HSE06 on r2SCAN geometries run on amorphous In-Ga oxide (In:Ga = 2:1), In atom (bonded to 5 O; 3.83 Å from the defect) at an O vacancy (charge +2; the missing O was bonded to 2 In and 1 Ga; nearest metals Ga at 2.1 Å, In at 2.3 Å, In at 2.4 Å, In at 3.4 Å and In at 3.6 Å) (remark: such values missed their lab check, which had only other elements; a learned potential made the glass) finished: indium-115 quadrupolar coupling C_Q = -193 MHz
r2SCAN run on amorphous In-Zn oxide (In:Zn = 2:1), In atom (bonded to 5 O at 2.06 to 2.28 Å), defect-free, quenched sample 5 (remark: such values missed their lab check, which had only other elements; a learned potential made the glass) finished: indium-115 quadrupolar coupling C_Q = -212 MHz, EFG asymmetry parameter η = 0.63
HSE06 on r2SCAN geometries run on amorphous In-Ga oxide (In:Ga = 3:1), In atom (bonded to 5 O at 2.05 to 2.22 Å), defect-free, quenched sample 8 (remark: such values missed their lab check, which had only other elements; a learned potential made the glass) finished: indium-115 quadrupolar coupling C_Q = -212 MHz
r2SCAN run on amorphous In-Zn-O with In:Zn = 5:1, In atom (bonded to 6 O at 2.08 to 2.33 Å), melt-quench model no. 4, without defects (remark: such values missed their lab check, which had only other elements; a learned potential made the glass; the sign means little, as η is near 1) finished: indium-115 quadrupolar coupling C_Q = -242 MHz, EFG asymmetry parameter η = 0.94
LAK on r2SCAN geometries run on a-InGaZnO (In:Ga:Zn = 3:1:1), In atom (bonded to 6 O; 3.67 Å from the defect) at interstitial H (charge +1; as a hydroxyl; nearest metals In at 2.6 Å, In at 2.6 Å, In at 2.6 Å, Ga at 2.7 Å and In at 2.8 Å) (remark: such values missed their lab check, which had only other elements; a learned potential made the glass; includes a lasting rearrangement of the glass) finished: indium-115 quadrupolar coupling C_Q = -150 MHz